AlNTi2 (P63/mmc), +2% strain applied along the [1-100] axis; HLE17; electronic DOS in a window of about ±0.2 eV centered on the Fermi energy: 0.534 states/eV per atom
Mo2Pd3Pt (Pmm2); hybrid DFT (HSE06); electronic DOS in a window of about ±0.2 eV centered on the Fermi energy: 0.495 states/eV per atom
VPd7 (I4/mmm), +2% uniaxial strain along [110], other dimensions held; DFT (r2SCAN); electronic DOS in a window of about ±0.2 eV centered on the Fermi energy: 0.878 states/eV per atom; E(ε) − E(0): 5.260 meV/atom; uniaxial tensile stress (negative in compression): 5.576 GPa
CaO6Pb2Pt (Cmmm), +4.5% strain applied along the [100] axis; DFT (r2SCAN) (remark: doubtful: the average over energy may be far from the value at the Fermi level itself, and can even change the other way); electronic DOS in a window of about ±0.2 eV centered on the Fermi energy: 0.161 states/eV per atom
B2CuLaRu (I-4m2); r²SCAN+rVV10; electronic DOS in a window of about ±0.2 eV centered on the Fermi energy: 0.428 states/eV per atom
N3Ti2Y (I4/mmm), at 3 GPa; revTPSS; electronic DOS in a window of about ±0.2 eV centered on the Fermi energy: 0.396 states/eV per atom
FeMn2Si (F-43m), with the lattice vectors of Mn2FeGe; DFT (LDA) (remark: doubtful); electronic DOS in a window of about ±0.2 eV centered on the Fermi energy: 0.511 states/eV per atom; average Fermi velocity: 1.539 10⁵ m/s; degree of spin polarisation around EF: 81.29 %; largest single-site spin moment (m_max): 2.678 μ_B
CoGe2 (Pnnm); DFT-PBEsol; electronic DOS in a window of about ±0.2 eV centered on the Fermi energy: 0.507 states/eV per atom; isotropically averaged Drude plasma energy: 4.479 eV; directionally averaged resistivity–mean free path product: 12.99 10⁻¹⁶ Ω m²
SSe3TiW (P3m1); SCAN; electronic DOS in a window of about ±0.2 eV centered on the Fermi energy: 0.270 states/eV per atom
CuNb5 (Cmmm); DFT-PBEsol; electronic DOS in a window of about ±0.2 eV centered on the Fermi energy: 0.814 states/eV per atom; Hill shear modulus: 48.79 GPa; polycrystalline Young's modulus (Hill): 134.3 GPa; Poisson's ratio νH in the Hill approximation: 0.376; polycrystalline longitudinal sound velocity: 5.302 km s⁻¹; transverse wave speed cT in a polycrystalline solid: 2.363 km s⁻¹
Ag5La (P6/mmm); hybrid DFT (HSE06); electronic DOS in a window of about ±0.2 eV centered on the Fermi energy: 0.523 states/eV per atom; Hill shear modulus: 24.26 GPa; polycrystalline Young's modulus (Hill): 65.56 GPa; stiffness matrix element C11: 103.2 GPa; stiffness matrix element C12: 54.43 GPa; stiffness matrix element C13: 56.58 GPa
Al2Co3Ge2 (Immm), biaxial ε∥ = -0.5%, (100) plane; hybrid DFT (HSE06); electronic DOS in a window of about ±0.2 eV centered on the Fermi energy: 0.279 states/eV per atom; E(ε) − E(0): 0.639 meV/atom; mean in-plane stress σ∥ (positive = tensile): -1.511 GPa
In2Te (P-3m1); hybrid DFT (HSE06); electronic DOS in a window of about ±0.2 eV centered on the Fermi energy: 0.273 states/eV per atom; average Fermi velocity: 8.509 10⁵ m/s
Co3Cr (Pm-3m); rVV10+SOC; electronic DOS in a window of about ±0.2 eV centered on the Fermi energy: 1.490 states/eV per atom
Al2CuZr2 (P4/mbm); DFT (LDA); electronic DOS in a window of about ±0.2 eV centered on the Fermi energy: 0.500 states/eV per atom
L12 Pd3Ti; hybrid DFT (HSE06) (remark: doubtful: the average over energy may be far from the value at the Fermi level itself, and can even change the other way); electronic DOS in a window of about ±0.2 eV centered on the Fermi energy: 0.304 states/eV per atom